Simulation summary

Crystal	Symmetry	Case	Method	Remark	Result
ZnCu2Ir	P4/nmm	(1 0 4) slab	r2SCAN	-	surface energy γ 1.61 J m⁻²
Ti4C3Sb2	P63/mmc	(0001) slab	r2SCAN+rVV10	-	surface energy γ 0.17 J m⁻²
Fe2Mn5	C2/c	-	r2SCAN	-	crystallographic density Dx 6.88 g/cc; energy relative to competing phases 81 meV atom⁻¹; E_coh 3.56 eV atom⁻¹; D(EF) 0.54 per eV per atom
Ba5O(PO4)3	P63/m	-	r2SCAN	-	total magnetic moment per atom 0.00 μB per atom
AlInZnCdAs2S2	P21	-	r2SCAN	-	average volume per atom 23.8 Å³/atom
HfCu2O4	I41/a	(1 1 2) slab	r2SCAN+U	may be polar	surface energy γ 1.68 J m⁻²
Cu23Y6	Fm-3m	-	r2SCAN	-	E_form -0.18 eV atom⁻¹
Bi2Ca6S9	C2/c	-	G0W0 with spin-orbit coupling	-	theoretical band-gap energy 1.68 eV
Al3Pm	P63/mmc	(30-31) slab	r2SCAN	-	electron work function 3.68 eV
Ta6Sr5O20	P-1	-	r2SCAN+rVV10	-	shear modulus of elasticity 81 GPa; E 202 GPa
IrAl8In6TlO24	P-3m1	-	r2SCANh	-	average volume per atom 10.8 Å³/atom
Ba2Al2Se5	Pbca	-	r2SCAN+rVV10	-	total magnetic moment per atom 0.00 μB per atom